Computed values

r²SCAN predicts that MgGeF6 (space group R-3) (at 600 K) has a lattice thermal conductivity κL in the a direction of 3.4 W/m·K, a phonon thermal conductivity along b of 3.4 W/m·K and a lattice thermal conductivity along the c axis of 4.4 W/m·K.

r2SCAN+U gives hexagonal MnInO3 (space group P63cm, No. 185) an E_form of -2.0 eV atom⁻¹.

r2SCAN+rVV10 predicts that Tb(OH)2Cl (space group P21/m) has a mean on-site force constant Φii of Tb of 223 N/m, a mean on-site force constant Φii of O of 388 N/m, a mean on-site force constant Φii of H of 278 N/m and a mean on-site force constant Φii of Cl of 65 N/m.

r²SCAN gives orthorhombic Cu2ZnGeS4 (T/K = 300) a phonon frequency at 50% of cumulative κ_lat (grain size 100 nm) of 54 cm⁻¹ and a phonon frequency at 90% of cumulative κ_lat (grain size 100 nm) of 116 cm⁻¹.

PBEsol+SOC gives Bi4InSe7 (space group P-3m1, No. 164) an unscreened plasma energy ħω_pl of 1.9 eV, a r.m.s. band velocity at the Fermi level of 0.23 ×10⁶ m/s, a logarithmic moment ωln of the Eliashberg function of 6.7 meV, a ħω̄_2 of 8.1 meV, a λ⟨ω²⟩ of 210 meV² and a phonon energy at 50% of the integrated e-ph coupling strength λ of 6.8 meV.

r2SCAN+rVV10 and r2SCAN gives WSe2 (space group P-6m2, No. 187) (remark: signs depend on the cell's orientation) a piezoelectric tensor component e22 of 0.17 C/m2.

r2SCAN+SOC gives electron carriers in CsLaS2 (space group R-3m, No. 166) a Seebeck coefficient S at T = 600 K and doping concentration 1e+18 cm⁻³ of -626 μV/K, a Seebeck coefficient S at T = 600 K and doping concentration 1e+19 cm⁻³ of -428 μV/K, a Seebeck coefficient S at T = 600 K and doping concentration 1e+20 cm⁻³ of -236 μV/K and a Seebeck coefficient S at T = 600 K and doping concentration 1e+21 cm⁻³ of -81 μV/K.

r2SCAN+SOC predicts that Cu2CdGeSe2S2 (space group C2, No. 5) (remark: The undoped crystal's own electrons and holes change the coefficient by 10 μV/K or more up to 10¹⁸ per cm³ at 600 K and up to 10¹⁹ at 900 K, and the second set's often at heavier doping and lower temperature too. Those values, of which some even have their sign reversed, hang on the gap, and on giving electrons and holes the same relaxation time. r2SCAN usually makes a gap too narrow. HSE06 gives these bands a gap of 1.18 eV) has a Seebeck coefficient S of the undoped material at room temperature of -540 μV/K, a Seebeck coefficient S of the undoped material at 600 K of -250 μV/K and a Seebeck coefficient S of the undoped material at 900 K of -160 μV/K.

r²SCAN predicts that YNiGa4 (space group Cmcm, No. 63) has an Y root mean square displacement (1D RMSD) at 298 K of 0.085 Å, a Ni root mean square displacement (1D RMSD) at 298 K of 0.080 Å and a Ga root mean square displacement (1D RMSD) at 298 K of 0.094 Å.

r2SCAN+SOC predicts that half-Heusler ScRhTe (remark: The undoped crystal's own electrons and holes change the coefficient by 10 μV/K or more up to 10¹⁹ per cm³ at 900 K, and the second set's often at heavier doping and lower temperature too. Those values hang on the gap, and on giving electrons and holes the same relaxation time. r2SCAN usually makes a gap too narrow. HSE06 gives these bands a gap of 0.91 eV) has a Seebeck coefficient S of the undoped material at 600 K of 134 μV/K and a Seebeck coefficient S of the undoped material at 900 K of 108 μV/K.

r²SCAN predicts that SmZnPO (space group R-3m) has an E_form of -2.1 eV atom⁻¹.

r²SCAN predicts that Ho2NiGe6 (space group Amm2) has a temperature coefficient of resistance (TCR) at room temperature of 0.35 % per K, a volume resistivity at 77 K of 7.7 μΩ cm, a 8 nm wire resistivity at room temperature along the best of three axes of 45 μΩ cm, a 300 K current-weighted mean free path of conduction electrons of 6.4 nm, a transport relaxation time τtr (Drude model, 300 K) of 7.3 fs and an electronic thermal conductivity from the Wiedemann–Franz law at room temperature of 19 W/m·K.

r2SCAN+rVV10 and r2SCAN predicts that Se2S (space group P21, No. 4) has an elastic constant C11 of 19.7 GPa, an elastic constant C12 of 5.6 GPa, an elastic constant C13 of 10.4 GPa, an elastic constant C22 of 20.8 GPa, an elastic constant C23 of 11.3 GPa and an elastic constant C33 of 93.7 GPa.

r²SCAN gives AgIn(SeO4)2 (space group C2/m, No. 12) a strongest IR peak position of 784 cm⁻¹, an integrated intensity of the strongest infrared absorption band of 1734 km/mol, a combined IR intensity of all vibrational modes of 5682 km/mol and a highest longitudinal-optic (LO) polar mode frequency of 960 cm⁻¹.

r²SCAN gives CaCu2SiSe4 (space group I-42m) an average energy of the polar longitudinal-optic modes of 27 meV.

r²SCAN predicts that Hf3GeN2 (space group P63/mmc, No. 194) has an average Hf vibrational frequency ωav of 138 cm⁻¹, an average Ge vibrational frequency ωav of 146 cm⁻¹ and an average N vibrational frequency ωav of 501 cm⁻¹.